First-principles data

CNb (space group #225), interstitial vanadium diffusion | r2SCAN | Bader charge of V (at the transition state) 1.00 e | magnetic moment of V (at the transition state) 0 μB | relaxation volume (at the transition state) 19.2 Å³ | shortest V-C distance (at the transition state) 1.88 Å | shortest V-Nb distance (at the transition state) 2.05 Å
polar orthorhombic HfO2 (space group #29), C_O-Zr_Hf, charge -1, spin 1/2, on the O site with 4 Hf at a mean 2.18 Å, about C1 symmetry, nucleus: O with 3 Hf at 2.08 to 2.12 Å, 4.26 Å from the atom with the most spin | DD-PBE0 on HSE06 geometries (remark: this charge is never the stable one; the electron may be partly the host's own) | isotropic ¹⁷O hyperfine coupling a -9.80 MHz | axial ¹⁷O hyperfine coupling b (A∥ = a + 2b) -2.84 MHz | quadrupole coupling eQVzz/h of ¹⁷O 1.81 MHz | net spin on the atom (in its Voronoi cell) 0.016 electrons
4H-CSi (space group #186), Ga_Si-Vac_Si, on the hexagonal site of Si and the quasi-cubic site of Si, net spin 3 μB at charge -2 and 2 μB at charge -3 | HISS (remark: the spin is unsure; the pair isn't bound at some charges; this method missed its lab check) | transition level above valence band (-2/-3) 3.01 eV | transition level below conduction band (-2/-3) 0.67 eV
β-Si3N4 (0001) surface without adsorbates, C atom (bonded to 3 H and N; C-N 1.50 Å) of intact adsorbed Sn(NMe2)4, coverage 0.67 per nm² | HSE06 ΔSCF on r2SCAN+rVV10 geometries (remark: its lab check passed, but had no case like this; the surface is metastable, as it has a lower form) | core-level C 1s binding energy (from the vacuum level of the adsorbate-free surface, calibrated to one measured line) 290.57 eV
MgAl2O4 spinel (space group Fd-3m), Ta on Al's site | r2SCAN with HSE06 band edges | zero phonon line (hole capture at charge +1) 4.18 eV | relaxation energy (hole capture at charge +1) 1.28 eV | mean phonon energy (hole capture at charge +1) 81 meV | lower bound on the Huang Rhys factor (hole capture at charge +1) 15.9 | classical barrier to nonradiative capture (hole capture at charge +1) 1.64 eV | emission width at 300 K (hole capture at charge +1) 0.79 eV
amorphous indium zinc oxide with an atomic In:Zn ratio of 5:1, In atom (bonded to 5 O at 2.07 to 2.20 Å), defect-free, quenched sample 4 | HSE06 on r2SCAN geometries (remark: such values missed their lab check, which had only other elements; a learned potential made the glass) | quadrupole coupling C_Q of ¹¹⁵In -139 MHz
second intermediate in the aqueous cleavage of the Sc-O bond of Sc(OH)2(H2O)-OSi(OH)3 (a cluster model of a silicate of Sc) by F⁻, 3 further explicit waters, etchant at 1 mol/L, a path on which the metal first binds the new group; at this point: with the bond whole and a new group other than water on the metal | ωB97M-V/SMD//B3LYP-D4 | Sc-O Wiberg bond order (bond to the leaving group) 0.22 | intrinsic atomic orbital charge on the central Sc 1.36 e | intrinsic atomic orbital charge on the leaving O -0.89 e | Sc-F Wiberg bond order (new bond) 0.64
Pca2_1 Hf0.5Zr0.5O2 (111) slab in vacuum (6 cation layers), polar axis c, Hf and Zr in alternate planes, 1×2 cell, with 2 × (OH⁻ added on the positive face and H⁺ added on the negative face), doped with 2 Y for Hf and 1 O vacancy per 91 Å² cell, dopants in the outermost cation layer at the polarization's positive face | r2SCAN+rVV10 (remark: not checked against measurements; includes a lasting rearrangement of the host) | mean change on doping in the bond vectors of cation layer 1 (counted from the polarization's positive face) 0.37 Å | mean change on doping in the bond vectors of cation layer 2 (counted from the polarization's positive face) 0.07 Å | mean change on doping in the bond vectors of cation layer 3 (counted from the polarization's positive face) 0.02 Å | mean change on doping in the bond vectors of cation layer 4 (counted from the polarization's positive face) 0.00 Å | mean change on doping in the bond vectors of cation layer 5 (counted from the polarization's positive face) 0.00 Å | mean change on doping in the bond vectors of cation layer 6 (counted from the polarization's positive face) 0.00 Å